Relaxed structures from a DFT study of an O vacancy holding one H in amorphous Ga-Sn-Zn oxide (Ga:Sn:Zn = 1:2:4)

They can include metastable forms and reference structures, such as a clean host or a free molecule. Learned potentials proposed many of the starting structures, and made any amorphous part.

A periodic cell (Ga10HO94Sn20Zn40, charge +1), relaxed in HSE06:
165
Lattice="12.7073 0 0 0 12.7073 0 0 0 12.7073" pbc="T T T"
O 9.394 3.514 -0.001
O 12.376 11.622 0.024
O 2.993 4.015 0.127
O 7.493 1.446 0.247
O 9.668 11.423 0.32
O 2.929 12.3 0.278
O 10.768 6.023 0.376
Zn 4.47 2.885 0.542
Sn 1.145 3.286 0.537
O 4.609 9.661 0.497
O 5.982 4.131 0.58
O 10.041 8.788 0.595
Sn 8.889 6.471 0.678
Ga 3.197 8.584 0.69
Sn 8.332 9.872 0.735
Zn 0.499 7.946 0.801
O 7.422 7.906 0.854
O 6.839 11.095 0.998
Zn 10.537 2.276 1.175
Sn 7.764 3.2 1.232
O 0.932 5.095 1.449
O 1.659 9.514 1.362
Ga 11.16 11.727 1.43
O 4.903 1.22 1.48
O 12.307 2.667 1.741
O 3.484 7.152 1.821
O 8.208 5.044 1.868
O 2.197 2.142 1.968
Zn 11.858 5.577 1.98
Sn 3.211 0.344 2.109
Zn 5.458 10.426 2.155
O 12.234 7.539 2.345
O 10.675 0.49 2.359
O 11.862 10.423 2.547
O 9.25 2.716 2.621
Zn 5.529 4.579 2.569
Zn 2.152 5.929 2.709
O 9.291 7.115 2.717
Sn 10.618 8.677 2.672
O 8.902 9.845 2.732
O 6.545 2.92 2.876
Zn 7.44 7.719 2.863
Ga 1.024 10.366 2.922
H 0.53 0.076 3.022
O 2.44 11.518 3.027
Ga 12.485 1.42 3.132
O 3.637 4.583 3.198
Zn 4.695 7.319 3.224
Sn 5.88 1.094 3.332
O 5.045 11.931 3.314
O 5.999 8.964 3.39
O 7.724 0.161 3.475
Zn 9.35 5.183 3.534
O 6.259 6.165 3.456
Sn 2.664 3.018 3.802
O 11.303 5.159 3.833
Sn 9.38 1.189 3.864
O 3.729 1.344 3.862
Zn 8.239 11.054 4.033
O 0.786 2.606 4.342
O 1.432 6.535 4.382
O 11.219 1.569 4.628
O 11.004 8.459 4.624
O 1.167 9.73 4.62
Zn 12.254 6.904 4.67
Zn 11.805 3.587 4.822
Zn 3.833 11.704 4.809
Zn 2.266 8.123 4.968
O 4.205 7.705 5.059
O 8.412 4.904 5.189
Ga 6.805 5.705 5.191
O 5.802 1.618 5.281
O 9.741 11.655 5.341
Sn 5.87 9.054 5.392
O 8.747 1.842 5.631
O 7.499 10.22 5.627
Zn 10.941 9.976 5.678
O 2.28 12.337 5.715
O 2.812 3.049 5.885
Zn 1.629 1.407 5.989
O 5.43 4.848 6.009
O 6.89 7.429 5.991
O 4.535 10.301 6.071
Zn 4.71 3.052 6.215
Zn 11.268 0.287 6.284
Zn 4.146 6.226 6.336
Sn 1.442 10.697 6.43
Zn 9.117 3.699 6.502
O 11.067 3.909 6.618
Sn 7.102 1.544 6.744
O 12.202 11.127 6.686
O 2.192 8.866 6.831
O 12.406 6.911 6.851
O 0.099 1.253 7.139
Sn 8.621 11.162 7.07
O 7.11 12.469 7.481
Zn 2.061 3.922 7.576
Ga 11.533 5.443 7.556
O 2.743 5.712 7.579
Zn 1.43 7.222 7.624
O 10.119 9.752 7.632
O 5.636 2.432 7.826
Zn 3.922 9.14 7.775
Zn 6.733 7.039 7.893
O 10.067 12.461 7.917
O 8.211 2.715 7.993
O 10.064 6.42 8.038
O 4.831 7.358 7.995
Zn 11.994 2.684 8.076
Zn 11.138 8.055 8.235
O 1.771 11.325 8.247
O 0.162 4.451 8.472
O 7.49 5.3 8.525
O 7.634 10.353 8.624
Zn 1.35 0.634 8.783
O 2.2 2.474 8.781
Ga 6.581 3.713 8.807
Sn 11.512 11.066 8.753
Zn 9.291 1.262 9.012
O 12.487 9.261 9.037
Zn 6.072 11.49 9.021
O 4.496 10.361 9.127
O 2.508 7.807 9.287
O 4.888 4.527 9.368
Sn 3.842 6.253 9.39
O 10.751 2.423 9.47
O 7.516 7.748 9.504
Sn 8.877 6.171 9.704
Ga 2.911 11.057 9.664
O 12.465 12.502 9.71
Zn 3.581 3.149 9.909
Sn 8.694 9.373 9.928
O 2.812 0.101 10.058
Ga 0.672 4.945 10.202
O 0.075 6.674 10.167
O 9.957 7.853 10.313
O 10.212 10.649 10.307
O 8.203 0.635 10.44
O 2.496 5.055 10.401
O 10.372 5.102 10.404
Sn 1.065 8.439 10.503
O 6.84 3.217 10.591
O 5.711 12.261 10.818
O 2.036 10.124 11.008
Sn 6.486 1.348 11.216
Sn 10.668 3.332 11.206
O 4.901 6.548 11.229
O 4.437 2.008 11.397
Zn 11.294 6.877 11.434
Zn 12.449 0.514 11.491
Zn 6.126 4.887 11.466
Zn 6.558 7.7 11.546
O 7.492 9.576 11.526
Ga 2.954 0.862 11.645
O 12.609 3.947 11.589
O 7.878 6.07 11.602
O 12.366 8.64 11.919
O 1.316 1.665 12.003
Zn 11.097 10.083 11.953
Zn 9.135 0.352 12.097
O 10.833 1.437 12.074
Zn 5.72 10.865 12.102
O 2.127 7.544 12.242
Zn 3.091 5.825 12.28
Zn 1.514 10.979 12.671

A periodic cell (Ga10HO94Sn20Zn40, net moment 1 μB), relaxed in r2SCAN:
165
Lattice="12.7073 0 0 0 12.7073 0 0 0 12.7073" pbc="T T T"
O 9.335 3.468 0.068
O 9.639 11.331 0.224
O 7.447 1.415 0.321
O 10.677 5.91 0.35
O 2.979 12.291 0.36
Zn 4.395 2.929 0.626
Sn 1.118 3.247 0.557
Ga 3.318 8.55 0.608
O 9.789 8.479 0.586
O 5.978 4.102 0.688
Sn 8.817 6.529 0.739
Sn 8.248 9.826 0.744
O 7.208 7.887 0.98
O 6.657 10.991 0.994
Zn 10.525 2.179 1.23
Zn 0.208 8.694 1.164
O 1.828 9.735 1.193
Sn 7.766 3.158 1.368
Ga 11.122 11.598 1.407
O 4.896 1.238 1.505
O 3.589 6.872 1.505
O 0.891 4.972 1.558
O 12.315 2.508 1.755
Zn 11.82 5.563 1.906
O 2.283 2.238 1.995
O 8.226 5.024 1.967
Sn 3.198 0.398 2.249
O 11.786 10.115 2.174
O 12.126 7.453 2.353
Zn 5.503 10.438 2.352
O 10.804 0.31 2.469
O 3.94 9.307 2.454
O 9.224 2.458 2.642
Zn 5.5 4.615 2.624
Zn 2.143 5.989 2.587
Sn 10.518 8.641 2.73
O 8.979 9.994 2.663
Ga 2.473 10.385 2.818
O 9.171 7.134 2.874
Zn 7.328 7.706 2.962
H 0.788 0.085 3.12
O 6.525 2.946 3.057
Zn 4.522 7.423 3.114
Ga 12.518 1.326 3.186
O 3.622 4.7 3.224
O 7.673 0.013 3.334
Sn 5.898 1.067 3.318
O 4.745 11.958 3.339
O 6.116 6.253 3.497
Zn 9.352 5.254 3.62
O 6.446 9.276 3.639
O 11.301 5.156 3.842
Sn 9.394 0.903 3.933
O 3.817 1.537 3.926
Sn 2.672 3.15 3.894
Zn 8.003 10.885 4.025
O 1.478 6.684 4.259
O 0.794 2.606 4.372
O 1.666 10.034 4.386
Zn 12.274 6.914 4.608
O 11.223 1.562 4.657
O 11.057 8.523 4.657
Zn 11.767 3.559 4.806
Zn 2.293 8.222 4.929
O 4.247 7.815 5.017
O 8.333 4.947 5.217
Ga 6.723 5.758 5.218
O 9.725 11.809 5.241
O 5.826 0.763 5.336
Zn 4.381 12.159 5.397
O 8.59 1.89 5.507
Sn 5.883 9.1 5.534
Zn 11.012 10.103 5.6
O 2.478 12.54 5.605
O 7.504 10.327 5.8
O 2.735 3.222 5.995
O 5.324 4.932 6.021
Zn 1.682 1.527 6.068
O 6.904 7.454 6.054
O 4.564 10.382 6.241
Zn 11.378 0.361 6.283
Zn 4.036 6.339 6.271
Sn 1.643 10.871 6.292
Zn 9.05 3.68 6.453
O 12.353 11.22 6.532
O 10.999 3.903 6.62
Sn 7.032 1.52 6.696
O 12.368 6.89 6.782
O 2.141 8.956 6.764
Zn 4.359 3.544 6.979
Sn 8.688 11.24 7.126
O 0.133 1.346 7.178
Ga 11.429 5.479 7.53
O 2.611 5.809 7.494
O 10.238 9.847 7.494
Zn 1.318 7.364 7.611
Zn 1.818 4.053 7.684
O 7.278 12.598 7.732
O 5.618 2.374 7.787
Zn 6.675 7.02 7.933
Zn 3.843 9.138 7.878
O 10.172 12.534 7.865
O 8.175 2.727 7.967
O 9.999 6.497 8.033
O 4.77 7.378 7.977
Zn 11.895 2.714 8.114
O 1.881 11.469 8.147
Zn 11.088 8.089 8.289
O 0.027 4.514 8.542
O 7.397 5.301 8.598
O 7.677 10.365 8.649
Sn 11.608 11.077 8.659
Zn 1.374 0.72 8.806
O 2.184 2.53 8.776
Ga 6.56 3.684 8.814
O 4.644 4.411 8.939
Zn 9.224 1.255 8.985
O 12.505 9.245 9.021
Zn 6.128 11.5 9.077
O 2.44 7.85 9.243
O 4.514 10.402 9.151
Sn 3.744 6.225 9.335
O 7.55 7.762 9.443
O 10.773 2.271 9.548
Ga 2.922 11.12 9.641
O 12.547 12.471 9.701
Sn 8.835 6.193 9.755
Sn 8.668 9.354 9.989
O 2.828 0.154 10.093
Zn 3.417 3.233 10.082
O 10.27 4.958 10.249
O 10.198 10.709 10.157
Ga 0.512 5.021 10.302
O 2.369 5.055 10.334
O 9.989 7.869 10.343
O 12.653 6.747 10.355
O 8.177 0.734 10.487
O 6.7 3.274 10.614
Sn 1.077 8.44 10.62
O 1.939 10.236 10.925
O 5.689 12.277 10.85
O 4.853 6.313 11.143
Sn 10.569 3.304 11.241
Sn 6.432 1.376 11.286
Zn 12.402 0.61 11.423
O 4.405 2.053 11.455
O 12.529 3.905 11.635
Zn 6.218 4.919 11.615
O 7.483 9.601 11.554
Ga 2.979 0.858 11.713
O 7.827 6.134 11.663
Zn 11.245 7.155 11.711
Zn 11.169 10.362 11.748
Zn 6.143 7.813 11.868
O 1.311 1.632 12.015
O 12.319 8.855 12.017
Zn 5.651 10.772 12.007
Zn 9.078 0.339 12.132
O 10.775 1.401 12.121
O 2.142 7.586 12.163
O 4.741 9.124 12.32
Zn 3.102 5.872 12.35
Zn 1.46 11.144 12.558
O 2.938 3.997 12.702
O 12.338 11.746 12.678

A periodic cell (Ga10HO94Sn20Zn40, net moment 1 μB), relaxed in HSE06:
165
Lattice="12.7073 0 0 0 12.7073 0 0 0 12.7073" pbc="T T T"
O 2.924 4 0.031
O 9.334 3.452 0.06
O 9.632 11.329 0.222
O 7.435 1.435 0.306
O 10.666 5.923 0.358
O 2.96 12.31 0.378
Zn 4.406 2.936 0.607
Sn 1.116 3.243 0.571
Ga 3.314 8.546 0.617
O 9.78 8.482 0.591
O 5.987 4.103 0.684
Sn 8.816 6.536 0.733
Sn 8.253 9.822 0.741
O 7.217 7.886 0.971
O 6.666 10.973 0.995
Zn 10.525 2.174 1.225
Zn 0.191 8.711 1.164
O 1.827 9.732 1.208
Sn 7.766 3.164 1.36
Ga 11.111 11.602 1.399
O 4.896 1.25 1.514
O 3.581 6.881 1.523
O 0.88 4.952 1.578
O 12.314 2.492 1.749
O 8.235 5.026 1.948
Zn 11.819 5.575 1.907
O 2.261 2.217 2.009
Sn 3.211 0.412 2.248
O 11.76 10.116 2.166
O 12.112 7.465 2.352
Zn 5.508 10.446 2.363
O 10.791 0.304 2.468
O 3.937 9.32 2.457
O 9.209 2.446 2.623
Zn 5.499 4.614 2.631
Zn 2.142 5.975 2.597
Sn 10.507 8.64 2.723
O 8.965 9.977 2.659
Ga 2.474 10.385 2.824
O 9.17 7.136 2.861
Zn 7.33 7.711 2.948
O 6.525 2.939 3.038
H 0.775 0.071 3.143
Zn 4.527 7.44 3.123
Ga 12.518 1.326 3.187
O 3.611 4.671 3.223
Sn 5.898 1.073 3.319
O 4.743 11.974 3.331
O 7.669 0.024 3.351
O 6.119 6.258 3.495
Zn 9.347 5.269 3.618
O 6.443 9.272 3.642
O 11.295 5.16 3.843
Sn 9.392 0.915 3.924
O 3.813 1.536 3.919
Sn 2.664 3.132 3.89
Zn 8.034 10.896 4.035
O 1.48 6.72 4.254
O 0.794 2.607 4.369
O 1.681 10.062 4.4
O 11.213 1.562 4.645
Zn 12.274 6.93 4.588
O 11.05 8.538 4.641
Zn 11.771 3.564 4.803
Zn 2.31 8.247 4.934
O 4.26 7.829 5.029
O 8.329 4.952 5.213
Ga 6.728 5.769 5.213
O 9.721 11.82 5.245
O 5.82 0.784 5.328
Zn 4.386 12.153 5.398
O 8.58 1.893 5.491
Sn 5.909 9.098 5.53
Zn 11.002 10.11 5.599
O 2.487 12.534 5.64
O 7.543 10.296 5.802
O 2.737 3.225 5.978
O 5.333 4.948 6.015
Zn 1.687 1.531 6.083
O 6.894 7.452 6.065
Zn 11.372 0.353 6.279
Zn 4.055 6.354 6.289
O 4.619 10.377 6.251
Sn 1.633 10.879 6.307
Zn 9.054 3.678 6.44
O 12.354 11.211 6.543
O 11.004 3.912 6.619
Sn 7.039 1.511 6.683
O 12.367 6.9 6.803
O 2.152 8.978 6.772
Zn 4.373 3.545 6.943
Sn 8.69 11.234 7.132
O 0.12 1.348 7.171
Ga 11.441 5.478 7.533
O 2.618 5.813 7.497
O 10.24 9.852 7.494
Zn 1.329 7.374 7.615
Zn 1.823 4.058 7.679
O 7.27 12.583 7.694
O 5.633 2.382 7.756
O 8.169 2.718 7.947
Zn 6.669 7.004 7.946
Zn 3.865 9.146 7.873
O 10.162 12.52 7.869
O 4.768 7.374 8.005
Zn 11.888 2.716 8.115
O 10.011 6.481 8.052
O 1.88 11.467 8.154
Zn 11.094 8.09 8.272
O 0.032 4.509 8.546
O 7.404 5.295 8.628
O 2.199 2.508 8.734
O 7.697 10.386 8.668
Sn 11.597 11.067 8.664
Zn 1.365 0.703 8.806
Ga 6.565 3.677 8.8
O 4.647 4.414 8.919
Zn 9.223 1.26 8.989
O 12.501 9.251 9.032
Zn 6.125 11.5 9.077
O 4.5 10.416 9.153
Sn 3.736 6.212 9.336
O 2.436 7.829 9.259
O 7.577 7.767 9.423
O 10.748 2.308 9.548
Ga 2.908 11.117 9.65
O 12.518 12.472 9.692
Sn 8.843 6.201 9.759
Zn 3.438 3.207 10.031
Sn 8.669 9.351 9.994
O 2.798 0.141 10.12
O 10.201 10.688 10.156
Ga 0.525 5.01 10.305
O 2.379 5.028 10.326
O 10.262 4.979 10.295
O 9.983 7.872 10.345
O 12.676 6.735 10.361
O 8.161 0.734 10.481
O 6.672 3.255 10.595
Sn 1.082 8.429 10.628
O 1.932 10.223 10.928
O 5.694 12.284 10.854
O 4.847 6.301 11.136
Sn 10.575 3.314 11.248
Sn 6.428 1.374 11.283
Zn 12.399 0.601 11.43
O 4.397 2.043 11.449
O 12.529 3.905 11.638
Zn 6.236 4.915 11.603
O 7.494 9.596 11.555
Ga 2.964 0.865 11.724
O 7.832 6.142 11.661
Zn 11.248 7.13 11.689
Zn 11.17 10.343 11.75
Zn 6.127 7.811 11.884
O 1.304 1.645 12.021
O 12.323 8.836 12.012
Zn 5.666 10.769 12.011
Zn 9.074 0.343 12.12
O 10.769 1.407 12.108
O 2.151 7.585 12.165
O 4.736 9.125 12.333
Zn 3.113 5.869 12.353
Zn 1.463 11.133 12.566
O 12.333 11.735 12.676

A periodic cell (Ga10HO94Sn20Zn40, charge -1), relaxed in r2SCAN:
165
Lattice="12.7073 0 0 0 12.7073 0 0 0 12.7073" pbc="T T T"
O 9.366 3.46 0.059
O 2.953 4.002 0.063
O 3.196 12.201 0.143
O 9.59 11.326 0.217
O 7.456 1.43 0.28
O 10.691 5.914 0.347
Sn 1.128 3.212 0.54
Zn 4.4 2.856 0.607
O 5.946 4.095 0.638
O 9.731 8.5 0.589
Sn 8.813 6.539 0.674
Ga 3.233 8.604 0.718
Sn 8.151 9.836 0.72
O 7.158 7.859 0.939
O 6.565 10.999 1.038
Zn 10.498 2.183 1.221
Zn 0.162 8.746 1.202
O 1.756 9.79 1.234
Sn 7.745 3.177 1.322
Ga 11.073 11.628 1.395
O 4.889 1.163 1.517
O 0.898 4.897 1.641
O 3.593 6.924 1.573
O 12.305 2.454 1.714
O 2.236 2.114 1.934
O 8.195 5.043 1.902
Zn 11.84 5.577 1.902
Sn 3.188 0.268 2.208
O 11.688 10.145 2.198
O 10.694 0.348 2.432
O 12.081 7.476 2.357
Zn 5.437 4.633 2.54
O 3.854 9.403 2.536
Zn 5.498 10.458 2.493
Zn 2.156 5.997 2.612
O 9.207 2.553 2.652
Sn 10.442 8.645 2.717
O 8.845 9.952 2.662
O 9.162 7.094 2.842
Ga 2.412 10.566 2.836
Zn 7.324 7.613 2.919
O 6.491 2.974 3.002
Ga 12.471 1.305 3.177
O 3.588 4.656 3.203
Zn 4.573 7.54 3.155
H 0.58 12.702 3.28
Sn 5.849 1.127 3.378
O 7.647 0.1 3.465
O 6.088 6.191 3.485
Zn 9.343 5.19 3.56
O 6.298 9.065 3.61
O 5.014 11.979 3.59
Sn 2.599 3.096 3.767
O 11.29 5.158 3.824
Sn 9.369 0.999 3.942
O 3.761 1.504 3.866
Zn 8.077 10.968 4.057
O 0.753 2.599 4.341
O 1.455 6.71 4.252
O 1.618 10.04 4.391
Zn 12.26 6.956 4.578
O 10.991 8.525 4.646
O 11.195 1.579 4.661
Zn 11.754 3.58 4.802
Zn 2.324 8.239 4.897
O 4.244 7.745 5.094
O 8.361 4.895 5.187
Ga 6.735 5.673 5.172
O 9.699 11.796 5.244
O 5.646 1.26 5.47
Sn 5.907 9.028 5.544
Zn 4.462 12.175 5.481
O 8.615 1.915 5.562
Zn 10.995 10.105 5.587
O 2.547 12.519 5.683
O 7.565 10.208 5.752
O 2.771 3.152 5.903
Zn 1.665 1.494 5.994
O 5.373 4.8 6.014
O 6.909 7.36 6.027
Zn 11.352 0.364 6.286
Zn 4.635 3.018 6.297
Zn 4.111 6.224 6.323
O 4.653 10.363 6.276
Sn 1.62 10.855 6.277
Zn 9.079 3.72 6.521
O 12.327 11.224 6.512
O 11.043 3.914 6.629
Sn 7.114 1.542 6.817
O 12.408 6.923 6.77
O 2.175 8.954 6.754
O 0.148 1.332 7.149
Sn 8.667 11.2 7.125
Ga 11.512 5.488 7.523
O 2.672 5.807 7.545
O 10.238 9.836 7.498
Zn 2.035 4.013 7.633
Zn 1.375 7.353 7.597
O 7.127 12.469 7.569
Zn 3.88 9.138 7.839
O 5.644 2.445 7.855
Zn 6.71 6.977 7.907
O 10.144 12.521 7.862
O 8.27 2.698 8.034
O 10.059 6.48 8.015
O 4.814 7.378 8.005
Zn 12.009 2.754 8.111
O 1.779 11.41 8.151
Zn 11.114 8.085 8.265
O 0.126 4.54 8.509
O 7.49 5.268 8.508
O 7.697 10.385 8.699
Sn 11.616 11.061 8.657
Zn 1.365 0.719 8.774
O 2.156 2.556 8.826
Ga 6.475 3.786 8.851
Zn 9.351 1.279 9.017
O 12.501 9.235 9.03
O 4.744 4.535 9.218
O 4.479 10.38 9.168
Zn 6.116 11.428 9.174
O 2.45 7.875 9.265
Sn 3.775 6.294 9.408
O 7.643 7.739 9.353
O 10.909 2.264 9.56
Ga 2.874 11.098 9.608
Sn 8.893 6.164 9.727
O 12.531 12.479 9.688
O 2.877 0.164 9.96
Sn 8.683 9.321 10.014
Zn 3.454 3.279 10.056
O 10.348 4.934 10.205
O 10.207 10.694 10.167
Ga 0.565 5.015 10.279
O 8.193 0.717 10.428
O 2.409 5.106 10.409
O 12.683 6.736 10.359
O 10.02 7.845 10.355
O 6.782 3.318 10.627
Sn 1.076 8.439 10.648
O 1.875 10.264 10.908
O 5.701 12.315 10.884
Sn 6.466 1.421 11.225
Sn 10.614 3.304 11.24
O 4.868 6.471 11.243
Zn 12.403 0.595 11.416
O 4.424 2.077 11.414
O 7.45 9.538 11.54
Ga 3.022 0.843 11.595
O 12.578 3.901 11.633
Zn 6.206 4.999 11.594
O 7.921 6.038 11.605
Zn 11.276 7.126 11.701
Zn 11.164 10.35 11.765
Zn 5.982 8.027 11.94
O 1.348 1.573 11.998
O 12.301 8.842 12.036
Zn 9.069 0.326 12.094
O 10.768 1.383 12.101
O 2.121 7.603 12.221
Zn 5.22 11.091 12.28
Zn 3.105 5.893 12.405
O 4.585 9.295 12.409
Zn 1.503 11.181 12.563
O 12.339 11.744 12.7

A periodic cell (Ga10HO94Sn20Zn40, charge -1), relaxed in HSE06:
165
Lattice="12.7073 0 0 0 12.7073 0 0 0 12.7073" pbc="T T T"
O 9.341 3.457 0.046
O 2.946 3.996 0.08
O 9.589 11.322 0.223
O 3.016 12.304 0.201
O 7.433 1.439 0.273
O 10.684 5.919 0.35
Sn 1.119 3.231 0.543
Zn 4.403 2.845 0.598
O 5.948 4.081 0.648
O 9.743 8.487 0.603
Sn 8.82 6.524 0.679
Ga 3.248 8.612 0.716
Sn 8.197 9.814 0.737
O 7.19 7.851 0.934
O 6.623 10.968 1.042
Zn 10.497 2.198 1.215
Zn 0.161 8.768 1.205
O 1.769 9.789 1.248
Sn 7.737 3.175 1.321
Ga 11.068 11.634 1.394
O 4.87 1.148 1.533
O 0.901 4.915 1.625
O 3.592 6.935 1.587
O 12.299 2.481 1.716
O 2.208 2.115 1.945
O 8.197 5.037 1.897
Zn 11.846 5.588 1.903
Sn 3.152 0.283 2.19
O 11.671 10.148 2.195
O 10.689 0.354 2.428
O 12.082 7.487 2.353
O 3.868 9.415 2.518
Zn 5.505 10.468 2.474
O 9.199 2.556 2.637
Zn 5.444 4.622 2.566
Zn 2.163 5.988 2.63
Sn 10.453 8.636 2.723
O 8.856 9.925 2.678
O 9.175 7.09 2.836
Ga 2.437 10.579 2.841
Zn 7.338 7.606 2.916
O 6.487 2.945 2.986
H 0.58 0.01 3.247
Ga 12.472 1.328 3.169
O 3.58 4.623 3.204
Zn 4.59 7.56 3.157
Sn 5.84 1.108 3.372
O 7.664 0.118 3.461
O 6.099 6.19 3.493
Zn 9.343 5.197 3.567
O 6.292 9.048 3.599
O 5.074 11.959 3.626
Sn 2.604 3.07 3.771
O 11.292 5.16 3.826
Sn 9.372 1.022 3.926
O 3.753 1.481 3.863
Zn 8.101 10.991 4.051
O 0.759 2.603 4.341
O 1.461 6.732 4.261
O 1.653 10.064 4.407
O 11.192 1.585 4.645
Zn 12.264 6.956 4.571
O 11.008 8.535 4.64
Zn 11.769 3.589 4.812
Zn 2.341 8.259 4.902
O 4.258 7.759 5.1
O 8.359 4.903 5.193
Ga 6.739 5.688 5.183
O 9.71 11.802 5.251
O 5.661 1.288 5.45
Sn 5.931 9.031 5.528
Zn 4.458 12.154 5.475
O 8.622 1.912 5.552
Zn 10.995 10.125 5.571
O 7.592 10.199 5.738
O 2.555 12.508 5.723
O 2.779 3.145 5.89
Zn 1.674 1.492 6.011
O 5.379 4.815 6.012
O 6.898 7.368 6.048
Zn 11.346 0.36 6.282
Zn 4.652 3.024 6.269
Zn 4.119 6.237 6.335
O 4.708 10.348 6.305
Sn 1.617 10.855 6.295
Zn 9.091 3.714 6.509
O 12.336 11.22 6.523
O 11.049 3.929 6.637
Sn 7.12 1.545 6.796
O 12.391 6.931 6.808
O 2.18 8.966 6.765
O 0.135 1.336 7.143
Sn 8.676 11.197 7.111
O 2.666 5.809 7.542
O 10.243 9.845 7.482
O 7.135 12.468 7.523
Zn 2.037 4.015 7.626
Ga 11.5 5.49 7.555
Zn 1.379 7.358 7.604
O 5.658 2.444 7.831
Zn 3.896 9.135 7.842
Zn 6.695 6.977 7.931
O 10.134 12.509 7.863
O 8.265 2.693 8.011
O 10.054 6.488 8.05
O 4.799 7.364 8.036
Zn 12.012 2.755 8.126
Zn 11.123 8.1 8.202
O 1.789 11.405 8.161
O 0.115 4.544 8.529
O 7.474 5.276 8.556
O 7.71 10.397 8.686
Sn 11.599 11.054 8.657
Zn 1.355 0.695 8.772
O 2.154 2.538 8.791
Ga 6.461 3.782 8.841
Zn 9.343 1.286 9.021
O 12.485 9.245 9.041
Zn 6.1 11.45 9.083
O 4.721 4.521 9.187
O 4.471 10.391 9.17
O 2.438 7.849 9.284
Sn 3.756 6.27 9.411
O 7.627 7.756 9.372
O 10.891 2.287 9.571
Ga 2.87 11.099 9.626
Sn 8.877 6.187 9.747
O 12.504 12.471 9.681
O 2.851 0.158 9.987
Zn 3.449 3.255 10.029
Sn 8.664 9.335 10.018
O 10.303 4.94 10.224
O 10.195 10.678 10.157
Ga 0.557 5.021 10.293
O 8.186 0.731 10.436
O 2.398 5.086 10.405
O 12.685 6.742 10.379
O 9.969 7.855 10.399
O 6.742 3.287 10.609
Sn 1.079 8.432 10.658
O 5.724 12.302 10.84
O 1.88 10.247 10.915
Sn 6.454 1.404 11.224
Sn 10.605 3.321 11.246
O 4.854 6.415 11.237
Zn 12.385 0.611 11.411
O 4.413 2.052 11.413
Ga 2.966 0.87 11.606
O 12.548 3.933 11.648
Zn 6.212 4.958 11.595
O 7.897 6.055 11.621
O 7.449 9.587 11.554
Zn 11.267 7.142 11.701
Zn 11.166 10.354 11.752
O 1.305 1.654 11.949
Zn 5.994 7.921 11.975
O 12.309 8.849 12.035
Zn 9.061 0.334 12.1
O 10.752 1.402 12.101
Zn 5.536 10.897 12.108
O 2.138 7.613 12.22
Zn 3.106 5.891 12.417
O 4.636 9.243 12.405
Zn 1.467 11.163 12.568
O 12.311 11.752 12.689
